[PET-OMat-S (machine-learned potential)] SnV2O6 in C2/c: V/N = 11.8 Å³ per atom
[GGA-PBEsol] Fe6GaGe in P-6m2, -2% biaxial strain in the (0001) plane: electronic DOS in a window of about ±0.2 eV centered on the Fermi energy = 0.780 states/eV per atom, near-EF spin polarization = 0.64 %, maximum spin magnetic moment on a single atom = 2.054 Bohr magnetons, E(ε) − E(0) = 12.25 meV/atom, mean biaxial stress (tension positive) = -8.335 GPa
[r²SCAN] chalcopyrite silver gallium selenide, +3.38% shear deformation between [001] and [110]: photon energy at which the absorption coefficient reaches 10 μm⁻¹ = 2.250 eV, reflectance at 589 nm = 27.57 %, optical constant n at 589 nm = 3.167, optical constant n at 193 nm = 2.199, extinction coefficient κ (λ = 193 nm) = 1.865 [measured: unstrained AgGaSe2 (chalcopyrite, I-42d): refractive index = 2.57]
[PET-OMat-S (machine-learned potential)] Ti2ZnGa in No. 123, biaxially strained by +1.2% in the (001) plane: E(ε) − E(0) = 0.760 meV/atom, mean biaxial stress (tension positive) = 0.745 GPa
[MEAM (force field)] B1 aluminum nitride, ε_[110] = -2%, uniaxial: E(ε) − E(0) = 6.016 meV/atom, uniaxial tensile stress (negative in compression) = -11.48 GPa
[GGA-PBEsol] BeZnGe2N4 in Ama2 (remark: doubtful: it relaxed to a cell whose proportions differ from the given one's by over 8%): V/N = 10.4 Å³ per atom
[GGA-PBEsol] MoWO6 in No. 99, ε_[110] = -1.6%, uniaxial (remark: doubtful: two programs disagree under PBEsol): hole effective mass mh* harmonically averaged over directions = 3.033 m0, E(ε) − E(0) = 5.183 meV/atom
[MGGAC] MgNa2SnSe4 in I-4: me* = 0.39 m0
[r²SCAN] RuNiCu in No. 44, P = 5 GPa: lattice parameter along the a axis = 2.514 Å, lattice constant b = 3.607 Å, lattice parameter c = 7.748 Å, ρ = 10.55 g/cm³, average nearest-neighbor distance = 2.514 Å, minimum first-shell coordination distance d_min of Ni = 2.514 Å
[GW (G0W0 from r2SCAN)] CS2 (carbon disulfide) in No. 136: computed E_gap = 5.42 eV
[PET-MAD-S 1.6+D3(BJ) (machine-learned potential)] AlB4N5 in No. 119, biaxially strained by -1.5% in the (100) plane: E(ε) − E(0) = 8.359 meV/atom, mean biaxial stress (tension positive) = -13.78 GPa
[HSE] RuPt6Ag3 in No. 156: formation energy = 0.03 eV atom⁻¹
[HSE] Nb2AuAl in No. 139: formation energy = -0.37 eV atom⁻¹
[SCAN0] Sc6WO12 in No. 148, ε_[1-100] = +2%, uniaxial: computed E_gap = 5.71 eV
[DD-RSH-CAM] HgSb2SeSCl2 in No. 8, biaxially strained by +1% in the (100) plane: computed lowest direct bandgap = 2.204 eV
[GGA-PBEsol] C3H9Br2ITe in No. 15: ⟨dNN⟩ (Te site, 3-fold coordination) = 2.123 Å
[DFT-LDA] Ga2Al4P3Sb3 in No. 25 (remark: doubtful: it includes the strain energy of another functional's geometry): formation energy = -0.27 eV atom⁻¹
[r²SCAN] KCrOsO6 in No. 149 (remark: doubtful: two programs disagree under PBEsol): net magnetic moment μ = 0.33 μ_B/atom
[r2SCAN+D3(BJ)] Ne (neon) in No. 225: bulk modulus K = 4 GPa [measured: Ne (solid, Fm-3m): bulk modulus = 1.097 GPa (extrapolated from 4.7-110 GPa data, diamond-anvil XRD)]
[BLYP] Rb2SiH6 in No. 225: min. optical phonon freq. at Γ (imag. as negative) = 74.33 cm-1
[PET-OMAD-S (machine-learned potential)] In3Ga5As8 in No. 160, 12% unlike-species pairs, R3m ordering: V/N = 24.8 Å³ per atom
[r2SCAN+D3(BJ)] C2N2Te3 in No. 62: V/N = 25.6 Å³ per atom
[r2SCAN+D3(BJ)] TaWMoS6 in No. 8, biaxially strained by +1% in the (001) plane: V/N = 18.6 Å³ per atom
[SevenNet-l3i5 (machine-learned potential)] BiMoN3 in No. 40, ε_[100] = +2%, uniaxial: V/N = 16.3 Å³ per atom
[B3PW91] K2TeBrCl5 in No. 107, ε_[100] = -2.4%, uniaxial: computed E_gap = 3.45 eV
[r2SCAN+D3(BJ)] VB2F8 in No. 12 (remark: doubtful: the cells may be in different spin or electronic states, so their differences needn't come from the stated change): computed E_gap = 2.87 eV
[r2SCAN+D3(BJ)-ATM] In4SnTe4 in No. 205: me* = 0.12 m0
[LDA+SOC] HfFeBC in No. 129 (remark: not the ground state): net magnetic moment μ = 0.28 μ_B/atom
[SevenNet-l3i5 (machine-learned potential)] AgTmSe2 in No. 166 (remark: doubtful: it relaxed to a cell whose proportions differ from the given one's by over 8%): V/N = 24.0 Å³ per atom
[r²SCAN] RaSr2PdO5 in Immm, +1.6% uniaxial strain along [010]: V/N = 15.8 Å³ per atom
[HSE06+D3] CF2OS in No. 14, biaxially strained by -2.25% in the (010) plane: maximum distance from C to its first-shell neighbors = 1.188 Å
[r2SCAN+D3(BJ)] Nb2CSe2 in No. 166, (0001) plane strained biaxially by +2%, remaining dimensions unchanged: average nearest-neighbor distance = 2.411 Å, minimum first-shell coordination distance d_min of Se = 2.630 Å, maximum distance from Se to its first-shell neighbors = 2.630 Å